Simulation summary

Task: estimate the optB86b-vdW result for a neutral vacant Te site (Va_Te) (site 3 of 3) in triclinic In₅Ga₃Te₃Se₅ (No. 1) (supercell size: 32 atoms, reference: pure elements) (remark: doubtful: it includes the strain energy of another functional's geometry).
Answer: formation energy E_f 1.67 eV